DFT results

formula & case & functional & remark & result \\
\hline
(101) surface of α-cristobalite SiO₂ with a single-silanol density of 4.9 nm⁻² & surface O atom (bonded to H and Si, and to Ga of the adsorbate; donating an H bond to O; 0.1 Å below the adsorbate-free surface's top heavy atom) beside intact adsorbed GaCl3, coverage 0.61 per nm² & r²SCAN+rVV10 & - & interatomic distance between bonded O and H atoms 0.98 Å; interatomic distance between bonded O and Si atoms 1.68 Å; r(O_surf–Ga_ads) 2.00 Å; d(H···O) of the donated H-bond 2.04 Å \\
hydroxylated α-Al2O3(0001), with 15.3 bridging OH per nm² & surface O atom (bonded to H and 2 Al, and to Hf of the adsorbate; donating 2 H bonds to O; level with the adsorbate-free surface's top heavy atom; O-Al 1.91 to 2.02 Å, O-adsorbate Hf 2.18 Å) beside the adsorbed product of the step O-H* + HfI4 → O-HfI3* + HI, coverage 0.73 per nm² & r²SCAN+rVV10 & the product may have lower forms & interatomic distance between bonded O and H atoms 0.99 Å; minimum d(H···A) for hydrogen bonds donated to O 2.01 Å \\